the (02-21) twin boundary in corundum Al2O3 was studied in HSE06 (remark: not checked against measurements), where its σGB (grain boundary energy) equals 1.702 J m-2.
the reaction Si3H8* → SiH3SiHSiH3* + H* on Ni-terminated δ-Ni2Si(100) (axes b < a < c) was studied in RPBE//rev-vdW-DF2 (remark: an adsorbate has partly split; the barrier may be too low, as DFT didn't follow the whole path; it probably has a faster way to split), where its activation energy from the adsorbed reactant equals 0.29 eV.
the gas-phase ion-pair formation e⁻ + GaH(OEt) → GaH⁻ + OEt⁺ (rearranged) + e⁻ was studied in ωB97M-V//ωB97X-D3(BJ) (remark: not checked against measurements), where its Eth (thermochemical, 0 K) equals 8.42 eV.
a 3-layer stack of H-MoTe2 in AbA BcB CbC stacking (sites lettered from the bottom, anions in capitals) was studied in r²SCAN+rVV10 (remark: not checked against measurements), where its computed energy band gap equals 1.1 eV.
InAs (F-43m) with Si replacing 3.12% of the In atoms (5.6×10²⁰ cm⁻³) (periodic array of neutral dopants, at the undoped r2SCAN+rVV10 lattice, no spin-orbit coupling) was studied in HSE06 on r²SCAN geometries (remark: not checked against measurements; the sampled k-points may miss some valleys), where its Fermi level position above the CBM (pristine host, same electron density, compensating jellium) equals 1.378 eV.
gaseous SnHI (name: hydridoiodotin) was studied in binary-encounter-Bethe (BEB) theory on Hartree-Fock orbitals with an ωB97M-V threshold (remark: not checked against measurements), where its kiz (Maxwellian, Te = 2 eV) equals 7.8e-16 m³/s, its kiz (Maxwellian, Te = 3 eV) equals 5.1e-15 m³/s, its kiz (Maxwellian, Te = 5 eV) equals 2.6e-14 m³/s and its kiz (Maxwellian, Te = 10 eV) equals 1e-13 m³/s.
the gas-phase reaction Si(CH2tBu)(OMe)3 → Si(OMe)3 + CH2tBu was studied in PBE0-D3(BJ), where its Si-C bond distance to the departing ligand in the reactant complex equals 1.860 Å, its cumulative Wiberg-Mayer bond order of the leaving ligand to the remaining fragment equals 0.82, its relaxed force constant of the cleaved bond, before cleavage equals 292 N/m, its Bader fragment charge of the leaving ligand before dissociation equals -0.69 e and its electronic dissociation energy to unrelaxed fragments equals 432 kJ mol⁻¹.
Within PBE0-D3(BJ), the gas-phase reaction InCl3(NH2Me) → InCl3 + MeNH2 is found to have an In-N bond distance to the departing ligand in the reactant complex of 2.272 Å, a cumulative Wiberg-Mayer bond order of the leaving ligand to the remaining fragment of 0.39, a relaxed force constant of the cleaved bond, before cleavage of 108 N/m, a Bader fragment charge of the leaving ligand before dissociation of 0.16 e and an electronic dissociation energy to unrelaxed fragments of 158 kJ mol⁻¹.
Within r²SCAN + dilute-defect thermodynamics with r²SCAN vibrations, the point defect V_Ni in intermetallic NiAl (Pm-3m, no. 221) (remark: this method missed its lab check on diffusion in compounds) is found to have a log10 ceq (per lattice site) at 400 °C, stoichiometric composition of -5.4, a log10 ceq (per lattice site) at 400 °C, Al-rich by 0.2 at.% of -2.4 and a log10 ceq (per lattice site) at 400 °C, Ni-rich by 0.2 at.% of -7.0.
Within PBE0-D3(BJ) on r²SCAN+rVV10 geometries, one Ar atom in porous organosilica glass (SiCOH) with Me/Si = 2/3 (simulation cell: Si27C18O45H54) (at one cell's lowest site, centred 2.83 Å from the nearest atom of the undisturbed glass, closest contact Ar to H 2.98 Å) (remark: not checked against measurements; the glass is a bond-switching model) is found to have an energy of solution from the gas phase (negative if energetically favourable) of -0.18 eV.
an O vacancy near the interface of SiO2 on Si0.75Ge0.25(110) strained to Si (4.7 Å into the amorphous SiO2 from interface 2, at a site bonded to 2 Si) was studied in HSE06 (remark: one site in one model), where its total spin magnetisation in charge state +2 equals 0.00 μB and its smallest Si-Si interatomic distance across the vacant site (charge state +2) equals 5.53 Å.
the reaction SiF3CH3* → SiF2CH3* + F* on Si-terminated tetragonal MoSi2(112) precovered with 14.5 F per nm² (1.24 nm² cell) was studied in harmonic transition-state theory on optB88-vdW//rev-vdW-DF2 (remark: the same calculation in rev-vdW-DF2 missed its lab check on clean surfaces' barriers; the surface itself rearranges; the layer rearranges into a lower form than its reference; an adsorbed state may be short-lived; the layer has a lower arrangement that the search missed; counts from the reactant's rearranged layer; the top may be too high, as its layer is in a higher form than the reactant's; may include a further rebuilding of the surface), where its log10(kf/s⁻¹) at 200 °C equals -14.5, its log10(kf/s⁻¹) at 300 °C equals -9.9 and its log10(kf/s⁻¹) at 400 °C equals -6.6.
Within r²SCAN on r²SCAN+rVV10 geometries, one H2 molecule in amorphous Si2N2O network (at one cell's lowest site, centred 3.18 Å from the nearest atom of the undisturbed glass, closest contact H to O 2.82 Å) (remark: not checked against measurements; a learned potential made the glass) is found to have an energy of solution from the gas phase (negative if energetically favourable) of -0.07 eV.
an extra Si atom adsorbed on the terminating Si/Ti layer of Mn5Si3-type Ti5Si3(10-10) (ideal cut, lowest-energy termination) was studied in PBEsol (remark: not checked against measurements; a lower form of the defect may exist), where its E_f,eff (300 °C, stoichiometric bulk reference) equals 2.03 eV.
Within HSE06 (relaxed in HSE06) + transition-state theory with r²SCAN prefactors, interstitial hydrogen in amorphous indium zinc oxide (In:Zn = 1:3) (mean over samples) (remark: a learned potential made the glass; the activation energy is too high, to judge by measurements) is found to have a trap-limited defect diffusivity at 100 °C as log10(D in cm²/s), EF at the CBM, trapping in charge state -1 of -18.9, a trap-limited defect diffusivity at 200 °C as log10(D in cm²/s), EF at the CBM, trapping in charge state -1 of -15.1, a trap-limited defect diffusivity at 300 °C as log10(D in cm²/s), EF at the CBM, trapping in charge state -1 of -12.7 and a trap-limited defect diffusivity at 400 °C as log10(D in cm²/s), EF at the CBM, trapping in charge state -1 of -11.0.
interstitial H in amorphous InGaZnO4 (cooled at 3 K/ps) (168-atom sample no. 3, Fermi level at the conduction band minimum, against ½H2) was studied in r2SCAN (remark: a learned potential made the glass; the activation energy is too high, to judge by measurements), where its E_form,min + E_mig (long-range), charge +1 equals 0.10 eV.